## Mg2PtSn (space group P4/mmm)
PBEsol results
Fermi-surface average of v$_F$: 7.334 10⁵ m/s
isotropic shear modulus μ (Hill approximation): 18.79 GPa
isotropic Young's modulus in the Voigt–Reuss–Hill (VRH) scheme: 51.83 GPa
elastic stiffness constant C$_{11}$: 100.8 GPa
elastic stiffness constant C$_{12}$: 51.17 GPa
elastic stiffness constant C$_{13}$: 63.94 GPa

## YScInAl (space group F-43m)
r2SCAN results
remark: doubtful
Fermi-surface average of v$_F$: 3.359 10⁵ m/s